Computed values

Zr$_{5}$Hf$_{4}$ in I4/mmm by r2SCAN => imaginary dielectric function ε$_{2}$ (interband only) at 0.5 eV 29, imaginary dielectric function ε$_{2}$ (interband only) at 0.75 eV 28, imaginary dielectric function ε$_{2}$ (interband only) at 1 eV 33, imaginary dielectric function ε$_{2}$ (interband only) at 1.25 eV 28, imaginary dielectric function ε$_{2}$ (interband only) at 1.5 eV 24, imaginary dielectric function ε$_{2}$ (interband only) at 2 eV 15
BiAuSb in C2 by r2SCAN+rVV10 => imaginary dielectric function ε$_{2}$ (interband only) at 3 eV 15, imaginary dielectric function ε$_{2}$ (interband only) at 5 eV 6.1
SnGaTi$_{4}$N$_{2}$ in P-6m2 by r2SCAN => imaginary dielectric function ε$_{2}$ (interband only) at 3 eV 13, imaginary dielectric function ε$_{2}$ (interband only) at 5 eV 12
Ni$_{2}$NbTe$_{2}$Se in P2$_{1}$/m by r2SCAN+rVV10 => imaginary dielectric function ε$_{2}$ (interband only) at 0.5 eV 30, imaginary dielectric function ε$_{2}$ (interband only) at 0.75 eV 14, imaginary dielectric function ε$_{2}$ (interband only) at 1 eV 11, imaginary dielectric function ε$_{2}$ (interband only) at 1.25 eV 12, imaginary dielectric function ε$_{2}$ (interband only) at 1.5 eV 13, imaginary dielectric function ε$_{2}$ (interband only) at 2 eV 14